{"formula": "Ga3Pt5", "sg": "No. 65", "xc": "DFT-PBE", "density [g/cm³]": 16.07, "energy above competing phases [meV/atom]": 18, "cohesive energy [eV/atom]": 4.99, "states at Fermi level [per eV per atom]": 0.35}
{"formula": "LuAu2Al", "sg": "Fm-3m", "xc": "DFT-r2SCAN", "density [g/cm³]": 13.21, "energy above competing phases [meV/atom]": 60, "cohesive energy [eV/atom]": 4.42, "states at Fermi level [per eV per atom]": 0.40}
{"formula": "Hf2Ba3O7", "sg": "No. 139", "xc": "DFT-r2SCAN", "density [g/cm³]": 7.70, "energy above competing phases [meV/atom]": -1, "cohesive energy [eV/atom]": 6.76}
{"formula": "beta-FeTiH", "sg": "No. 51", "xc": "DFT-r2SCAN", "density [g/cm³]": 5.94, "energy above competing phases [meV/atom]": 124, "cohesive energy [eV/atom]": 4.15, "states at Fermi level [per eV per atom]": 0.39}